DFT results

- WMoSe₃Te (P3m1, #156): rev-vdW-DF2 calculated largest energy gap near the Fermi level 0.318 eV, calculated HOMO-LUMO energy gap ΔE_HL 0.318 eV
- HfTiC (R3m), (11-20) surface, 4.7 Å film: PBEsol density of states within about 0.2 eV of the Fermi energy 1.068 states/eV per atom